When AlInP2Se8 (P222) is calculated with r²SCAN+rVV10, the mean Bader charge (In) is 1.13 e, the mean Bader charge (Al) is 2.24 e, the mean Bader charge (P) is 0.52 e and the mean Bader charge (Se) is -0.55 e. When AmO12Sb5 (R-3m) is calculated with r²SCAN, the electrons per atom (filled shells, Am 6d) is 1.0, the band centre from the valence band top (filled shells, Am 6d) is -4.08 eV, the electrons per atom (filled shells, Am 5f) is 6.2, the band centre from the valence band top (filled shells, Am 5f) is -0.70 eV, the electrons per atom (filled shells, Sb 5s) is 1.0 and the band centre from the valence band top (filled shells, Sb 5s) is -7.78 eV.